low-density a-InGaZnO4 model with ρ = 4.75 g·cm⁻³, O atom (bonded to 2 Ga and 1 Zn; 3.45 Å from the defect) at interstitial H (charge +1; as a hydroxyl; nearest metals Ga at 2.5 Å, Ga at 2.5 Å, Zn at 2.6 Å, In at 2.9 Å and In at 3.2 Å) by LAK on r2SCAN geometries (remark: such values missed their lab check; a learned potential made the glass; the structure isn't a minimum in HSE06) => NQCC C_Q for ¹⁷O 4.54 MHz